Computed values

GFN1-xTB (tight binding) gives zinc-blende GaN (space group F-43m) an energy difference ΔE with respect to the wurtzite phase of -10.84 meV/atom.

RPA@r²SCAN predicts that AlN (space group P63/mmc) has an energy difference ΔE with respect to the wurtzite phase of 332.0 meV/atom.